Pd$_2$Cu$_2$InSn in I4mm, tetragonal, under biaxial strain of -0.8% in the (110) plane | PBEsol | lowest Γ-point phonon frequency excluding acoustic modes (imaginary reported as negative) 75.07 cm⁻¹
SO$_2$ (sulfur dioxide) in Aea2, orthorhombic | PET-OMAD-S+D3(BJ) (machine-learned potential) | lowest Γ-point phonon frequency excluding acoustic modes (imaginary reported as negative) 47.95 cm⁻¹
Cd2Zn2S3Te in R3m, -3% biaxial strain in the (0001) plane, other dimensions held | Stillinger-Weber (force field) | lowest Γ-point phonon frequency excluding acoustic modes (imaginary reported as negative) 50.96 cm⁻¹
CdHgSe$_2$ in Cm, monoclinic, under biaxial strain of +1.5% in the (001) plane | PBEsol | lowest Γ-point phonon frequency excluding acoustic modes (imaginary reported as negative) 22.53 cm⁻¹
MoCo in P4/mmm, tetragonal, under biaxial strain of +1% in the (001) plane | BEEF-vdW | lowest Γ-point phonon frequency excluding acoustic modes (imaginary reported as negative) 171.1 cm⁻¹
Zn$_4$O$_3$S in I$\bar{4}$2m, tetragonal, pressure: 4 GPa | r²SCAN | lowest Γ-point phonon frequency excluding acoustic modes (imaginary reported as negative) 110.6 cm⁻¹ | mean electronic dielectric constant ε$_∞$ 4.861 | static refractive index n(0) averaged over directions 2.205
GaPSe$_4$ in P$\bar{4}$2c, tetragonal | HSE06+D3 | lowest Γ-point phonon frequency excluding acoustic modes (imaginary reported as negative) 36.92 cm⁻¹
FePd7 in Fm-3m | PBEsol | lowest Γ-point phonon frequency excluding acoustic modes (imaginary reported as negative) 72.22 cm⁻¹
LiYAuGa in F$\bar{4}$3m, cubic | HSE06 | lowest Γ-point phonon frequency excluding acoustic modes (imaginary reported as negative) 78.24 cm⁻¹
CsKH2I4 in I422, at 0.5 GPa | HSE06 | lowest Γ-point phonon frequency excluding acoustic modes (imaginary reported as negative) 19.92 cm⁻¹
NaLi$_2$MoF$_6$ in R$\bar{3}$, rhombohedral, uniaxial [0001] strain of +3% | MACE-MPA-0 (machine-learned potential) | lowest Γ-point phonon frequency excluding acoustic modes (imaginary reported as negative) 106.5 cm⁻¹
In$_3$Al$_2$AsSb$_4$ in R3m, rhombohedral | PBEsol | lowest Γ-point phonon frequency excluding acoustic modes (imaginary reported as negative) 26.74 cm⁻¹